[r2SCAN] amorphous InGaZnO_x (In/Ga/Zn molar ratio 2/1/1), Zn atom (neighbours O at 1.90, 1.91 and 2.02 Å; H at 1.70 Å; nearest metal In at 2.97 Å; 1.7 Å from the defect) at an O vacancy holding one H (charge +1; as H on metal; the missing O was bonded to 3 In and 1 Zn; nearest metals Zn at 1.9 Å, In at 2.2 Å, In at 2.4 Å, In at 2.6 Å and In at 3.5 Å) (remark: not checked against measurements; a learned potential made the glass; without the cell's charged background, about 0.2 eV higher per unit of positive charge; with the core hole its sign may differ): Zn 1s XPS binding energy shift (initial-state approximation) referenced to the mean of all Zn sites in the defect-free film = 0.69 eV, Zn 1s binding energy shift in the initial-state approximation, relative to the same atom without the defect = 0.47 eV
[r²SCAN+rVV10] Ga-doped wurtzite Al0.75Sc0.25N with Ga on 16.7% of cation sites, (0001) growth plane, +3% biaxial strain, disorder represented by a single quasi-random Al28Sc12Ga8N48 supercell: mean Z* of Al normal to the c axis = 2.63 e, mean BEC of Al along c = 2.78 e, mean Z* of Ga normal to the c axis = 2.70 e, mean BEC of Ga along c = 2.86 e, mean Z* of Sc normal to the c axis = 2.96 e, mean BEC of Sc along c = 3.40 e
[r²SCAN+rVV10 on rescaled r²SCAN geometries] tantalum mononitride (space group No. 187), neutral V(N) defect, μ_N taken from the elemental phase (remark: not checked against measurements): defect formation enthalpy ΔH_f = 5.33 eV
[HSE06-D3(BJ)//r²SCAN+rVV10 with a CCSD(T) cluster correction] β-Si3N4(0001) with surface group densities of 6.0 nm⁻² for NH2 and 6.0 nm⁻² for NH, etch step (*N)2(*NH)GeF + HF(g) + H2O(g) → (*N)2GeF2···*NH2 + H2O(g) (HF adding across the Ge-N back bond (to *NH), with H2O as the proton's relay; Ge in place of the reacting Si atom), 1.50 nm² surface cell (remark: r2SCAN+rVV10 missed its lab check on barriers): activation barrier relative to the adsorbed reactants = 1.38 eV, barrier height relative to the separated reactants = 0.29 eV, activation energy of the reverse reaction starting from the adsorbed products = 0.74 eV, overall barrier height (greatest energy of any state above any preceding one, desorption steps included) = 1.38 eV
[ωB97M-V without VV10//ωB97X-D3(BJ)] gaseous POF2, name: difluorooxophosphorus: molecular dipole moment = 1.89 D
[scalar-relativistic LDA] isolated neutral V–Bi diatomic system, most stable electronic state found, E = 0 for the dissociated atoms (remark: not checked against measurements; lacks spin-orbit coupling, which matters here): interaction energy at a separation of 1.6 Å = 14.46 eV, interaction energy at a separation of 1.8 Å = 4.451 eV, interaction energy at a separation of 2 Å = -0.408 eV, interaction energy at a separation of 2.2 Å = -2.351 eV, interaction energy at a separation of 2.4 Å = -2.903 eV
[r²SCAN ΔSCF] amorphous InGaZnO_x (In/Ga/Zn molar ratio 1/3/6), O atom (neighbours Zn at 1.86 Å (which has 3 O), Ga at 1.89 Å (4 O), Zn at 1.95 Å (3 O), Zn at 2.17 Å (3 O); 2.7 Å from the defect) at an O vacancy (charge 0; the missing O was bonded to 1 Ga and 2 Zn; nearest metals Zn at 1.6 Å, Ga at 1.6 Å, Zn at 2.2 Å, Zn at 2.6 Å and Ga at 3.3 Å) (remark: not checked against measurements; a learned potential made the glass): O 1s chemical shift in binding energy, referenced to the average of all O sites in the defect-free film = 0.55 eV
[detailed balance with unit sticking on r²SCAN+rVV10//rev-vdW-DF2] CH2CHCHCH2 on the (0001) surface of ruthenium (remark: the same calculation in rev-vdW-DF2 missed its lab check on binding energies): log₁₀ of the desorption rate coefficient in s⁻¹ at 200 °C = -13.0, log₁₀ of the desorption rate coefficient in s⁻¹ at 300 °C = -7.6, log₁₀ of the desorption rate coefficient in s⁻¹ at 400 °C = -3.8